Simulation summary

amorphous Al2O3 with 7.2 OH per nm², reaction O-H* + RuO4 → O-RuO3(OH)*, 1.11 nm² cell, gas at 10 Pa by transition-state theory on r2SCAN+rVV10 (remark: this method missed its lab check on sticking probabilities; includes a surface proton's move; one patch of a glass that a learned potential made; the slab has a lower form) → Arrhenius activation energy of the surface reaction starting from the adsorbed state at 250 °C 1.55 eV, log10[k(250 °C)/s⁻¹] for the adsorbed precursor state reacting -3.1, lg(r_f / s⁻¹) per site, reverse reaction excluded, T = 250 °C -6.8
clean Cu(111), reaction C5H7N2* + H2 → IMe + H* at a full inhibitor layer of 1,3-dimethylimidazol-2-ylidene (bound by IMe → C5H7N2* + ½ H2; 3.4 per nm²), in-plane cell area 1.48 nm² by rev-vdW-DF2//r2SCAN+rVV10 (remark: r2SCAN+rVV10 missed its lab check on layers' densities and losses) → final-state energy with products adsorbed, relative to reactants at infinite separation -0.75 eV, reaction energy from the separated reactants to the separated products 0.37 eV, reaction energy including product desorption, relative to the separated reactants, with the surface annealed 0.25 eV, by-product desorption energy 1.12 eV
α-cristobalite SiO2(101) with 4.9 Cl per nm², reaction Cl* + HfCp(NMe2)3 → NMe2* + Hf(C5H5)Cl(NMe2)2 (HfCp(NMe2)3 = (cyclopentadienyl)tris(dimethylamido)hafnium), 1.63 nm² cell by r2SCAN+rVV10 → Bader charge of the reacting Si atom at the transition state 3.27 e, Bader charge of the reacting N atom at the transition state -1.23 e
amorphous WO3 with 4.1 OH per nm² (a model of tungsten's native oxide), reaction O-[C6H11]* + HfCl4 → O-HfCl3* + [C6H11]Cl at a full inhibitor layer of 3-hexyne (bound by hexyne + H* → C6H11*; 2.7 per nm²), 1.46 nm² cell, gas at 10 Pa by transition-state theory on HSE06-D3(BJ)//r2SCAN+rVV10 (remark: not checked against measurements; from a constrained structure, not a true saddle; one patch of a glass that a learned potential made; with estimated vibrations) → log10[k(250 °C)/s⁻¹] for the adsorbed precursor state reacting -7.0
clean TiN(100) surface, (1,3-cyclohexadiene)(p-cymene)ruthenium adsorbed on a full inhibitor layer of acetic acid (bound by AcOH → C2H3O2* + ½ H2; 5.6 per nm²), in-plane cell area 1.78 nm² by rev-vdW-DF2//r2SCAN+rVV10 (remark: not checked against measurements) → molecular ΔE_ads (negative for binding) -0.50 eV
clean W(110), MoO2Cl2 adsorbed on a full inhibitor layer of aniline (bound by aniline → C6H6N* + ½ H2; 2.7 per nm²), cell footprint 1.48 nm², gas pressure set to 10 Pa by transition-state theory on r2SCAN+rVV10 (remark: not checked against measurements; with estimated vibrations) → log10 of the equilibrium fractional coverage by the intact molecule at 400 °C, ignoring reactions 0.0
amino-functionalized HfO2(001) (monoclinic phase, μ-NH2 coverage 3.8/nm², μ-OH coverage 3.8/nm²), reaction N-H* + Ru(tmm)(CO)3 → N-Ru(CO)3(tmm·H)* (Ru(tmm)(CO)3 = tricarbonyl(trimethylenemethane)ruthenium), cell footprint 1.06 nm², gas pressure set to 10 Pa by transition-state theory on r2SCAN+rVV10 (remark: this method missed its lab check on sticking probabilities; a lower, reacted state exists; the slab has a lower form; with estimated vibrations) → log10 of the prefactor of the reaction from the adsorbed state in s⁻¹ at 250 °C 13.6, log10[k(250 °C)/s⁻¹] for the adsorbed precursor state reacting -1.0
clean Ru(0001), HfI4 adsorbed on a full inhibitor layer of bis(dimethylamino)dimethylsilane (bound by SiMe2(NMe2)2 → SiC6H17N2* + ½ H2; 1.9 per nm²), less one molecule per cell,, in-plane cell area 1.57 nm² by optB88-vdW//r2SCAN+rVV10 (remark: not checked against measurements) → molecular ΔE_ads (negative for binding) -3.64 eV
amorphous MoO3 with 4.1 OH per nm² (a model of molybdenum's native oxide), carrying the product of O-H* + MoO2(acac)2 → O-MoO2(acac)* + Hacac, reaction MoO2(acac)* + H2 → MoHO(OH)(acac)*, in-plane cell area 1.46 nm² by rev-vdW-DF2//r2SCAN+rVV10 (remark: not checked against measurements; one patch of a glass that a learned potential made; the precursor's own reaction is doubtful) → transition-state energy relative to the separated reactants 1.65 eV, final-state energy with products adsorbed, relative to reactants at infinite separation 0.64 eV
Si(110):H with one Si–H bond per top-layer atom, tricarbonyl(trimethylenemethane)ruthenium adsorbed, in-plane cell area 1.25 nm² by HSE06-D3(BJ)//r2SCAN+rVV10 (remark: not checked against measurements) → molecular ΔE_ads (negative for binding) -0.45 eV
clean Mo(110), reaction [C6H13S]* + MoO2Cl2 → Cl* + [C6H13S]MoO2Cl* at a full inhibitor layer of hexanethiol (bound by HexSH → C6H13S* + ½ H2; 5.9 per nm²), in-plane cell area 1.54 nm² by r2SCAN+rVV10 (remark: not checked against measurements; other bonds change too; the top may be a constrained point on the way into the layer) → transition-state energy relative to the separated reactants 1.50 eV
β-Si3N4(0001) with 6.0 OH and 6.0 NH per nm², carrying the product of O-H* + Ru(dmpd)2 → O-Ru(dmpd)* + Hdmpd, H2 adsorbed, cell footprint 1.50 nm², gas pressure set to 10 Pa by transition-state theory on HSE06-D3(BJ)//r2SCAN+rVV10 (remark: not checked against measurements; the precursor's own reaction is doubtful; the slab has a lower form) → log10 of the equilibrium fractional coverage by the intact molecule at 250 °C, ignoring reactions -8.7
hydroxylated monoclinic ZrO2 (-111) surface, 4.5 bridging OH/nm², with the reaction product of O-H* + MoO2Br2 → O-MoO2Br* + HBr, reaction MoO2Br* + H2 → MoHOBr(OH)*, in-plane cell area 1.33 nm² by r2SCAN+rVV10 (remark: not checked against measurements) → E_a from the adsorbed state 1.73 eV, transition-state energy relative to the separated reactants 1.55 eV, final-state energy with products adsorbed, relative to reactants at infinite separation 0.37 eV
amorphous RuO2 film on Ru(0001) bearing 3.8 OH/nm² (model of the native oxide on Ru), reaction [C5H7O2]* + Ru(tmm)(CO)3 → [C5H7O2]Ru(tmm)(CO)2* + CO (Ru(tmm)(CO)3 = tricarbonyl(trimethylenemethane)ruthenium) at a full inhibitor layer of acetylacetone (enol) (bound by Hacac + OH* → C5H7O2* + H2O; 2.5 per nm²), in-plane cell area 1.57 nm² by rev-vdW-DF2//r2SCAN+rVV10 (remark: not checked against measurements; its electronic state is in doubt; one patch of a glass that a learned potential made) → transition-state energy relative to the separated reactants 0.80 eV, E_a from the adsorbed state 1.63 eV, final-state energy with products adsorbed, relative to reactants at infinite separation 0.41 eV, reaction energy from the separated reactants to the separated products 0.72 eV
clean Pt(111), reaction Hf(MeCp)2Me(OMe) → C14H19HfO* + H* (by C-H scission; Hf(MeCp)2Me(OMe) = methoxo(methyl)bis(methylcyclopentadienyl)hafnium), in-plane cell area 1.07 nm² by r2SCAN+rVV10 (remark: its electronic state is in doubt) → Bader charge of the reacting C atom at the transition state -0.25 e, Bader charge of the reacting H atom at the transition state 0.09 e